Simulation summary

We ran RPBE + harmonic transition-state theory on rescaled rev-vdW-DF2 geometries and vibrations on O migration toward the interior of Al$_{3}$Sc at its Al/Sc-terminated (111) facet (1.1 O atoms/nm², from its most stable site on the surface to that up to 2.15 Å deep) (remark: not checked against measurements) and found that its decimal logarithm of the rate constant k in reciprocal seconds at 200 °C is -4.6, its decimal logarithm of the rate constant k in reciprocal seconds at 300 °C is -1.5 and its decimal logarithm of the rate constant k in reciprocal seconds at 400 °C is 0.7.

When an O atom (bonded to 1 In, 2 Ga and 1 Zn at 1.90 to 2.28 Å) in a-InGaZnO$_{4}$ (low density, 5.24 g/cc) (defect-free, quenched sample 2) is calculated with DFT (r2SCAN) (remark: such values missed their lab check; a learned potential made the glass), the ¹⁷O QCC (C_Q) is 4.67 MHz and the asymmetry parameter of the nuclear quadrupole interaction is 0.38.